Simulation summary

InGaZnO4 in a low-density amorphous state at 4.75 g/cm³, In atom (with a share of the trapped electrons; neighbours O at 2.04, 2.19, 2.32 and 2.40 Å; nearest metal In at 2.90 Å; 5.04 Å from the defect) at an O vacancy holding one H (charge -1; as H on metal; the missing O was bonded to 3 In; nearest metals In at 2.0 Å, In at 2.2 Å, In at 2.3 Å, Ga at 3.2 Å and Zn at 3.6 Å) by r²SCAN (remark: such values missed their lab check, which had only other elements; a learned potential made the glass; it may ionize in a larger cell; metals trap two of the electrons, and in HSE06 such forms are almost never as stable as charge +1) -> quadrupole coupling C_Q of ¹¹⁵In -377 MHz, field-gradient asymmetry η 0.71